First-principles data

orthorhombic (Pca2_1) Hf₀.₅Zr₀.₅O₂(001) ferroelectric capacitor with W(110) electrodes at zero bias, 8 cation planes thick, ordered alloy, bcc W strained to fit the film, abrupt single-domain model, polarization counted from cubic fluorite, with Ta in place of the metal of the electrode's first plane at its top interface, polarized away from the top interface, at the interface that the polarization points toward by r²SCAN+rVV10 (remark: not checked against measurements) → areal density of contacts from the film's Hf to the electrode's W 15.1 per nm², shortest length of contacts from the film's Hf to the electrode's W 2.84 Å, mean length of contacts from the film's Hf to the electrode's W 3.29 Å